Au5Ag3In6Sn2 [Pmm2, #25], neutral In on the Ag site (site 3 of 3), supercell size: 32 atoms | PBEsol | density of states within about 0.4 eV of the Fermi energy 0.308 states/eV per atom
NbPdSi [Pnma], (010) surface, 7.5 Å film | HSE12s | density of states within about 0.2 eV of the Fermi energy 0.537 states/eV per atom